DFT results

We ran DFT (PBEsol) on LiFe6Ga4 intermetallic (No. 166) (-4.5% (0001) biaxial strain) and found that its strain perpendicular to the (0001) plane is 1.997 %.
We ran DFT (PBE) on alpha-gallium orthoarsenate (-1% (0001) biaxial strain) and found that its strain perpendicular to the (0001) plane is 0.522 %.
When ordered InAl0.5Ga0.5O3 (No. 146) (-1.2% (0001) biaxial strain) is calculated with DFT (PBE), the strain perpendicular to the (0001) plane is 1.005 %.
We ran DFT (PBEsol) on ordered In0.5GaAl0.5O3 (No. 146) (-2.4% (0001) biaxial strain) and found that its strain perpendicular to the (0001) plane is 1.910 %.
We ran DFT (r2SCAN) on ordered Sn0.5Si1.5Ge3Pb (No. 157) (-1.6% (0001) biaxial strain) and found that its strain perpendicular to the (0001) plane is 0.512 %.
When niobium vanadium nitride (Nb4VN5) (No. 187) (-2% (0001) biaxial strain) is calculated with DFT (PBEsol), the strain perpendicular to the (0001) plane is 0.785 %.
We ran DFT (LDA) on CoBi2GeO6 (R3) (-1.5% biaxial strain in the (0001) plane) and found that its strain perpendicular to the (0001) plane is 1.749 %.
We ran PBE+D3(BJ) on ordered In0.75Ga0.25Se (No. 156) (-1% (0001) biaxial strain) and found that its strain perpendicular to the (0001) plane is 0.593 %.
We ran r2SCAN+rVV10 on hexagonal GST-147 (-1.2% (0001) biaxial strain) and found that its strain perpendicular to the (0001) plane is 1.313 %.
When Cd2TiGeO6 (No. 146) (+1% (0001) biaxial strain) is calculated with DFT (PBE), the strain perpendicular to the (0001) plane is -0.884 %.
When indium gallium aluminum nitride (InGaAlN3) (No. 156) (+1.5% (0001) biaxial strain) is calculated with DFT (PBEsol), the strain perpendicular to the (0001) plane is -0.853 %.
We ran rev-vdW-DF2 on MoSeTe (P-3m1) (+2.4% biaxial strain in the (0001) plane) and found that its strain perpendicular to the (0001) plane is -1.184 %.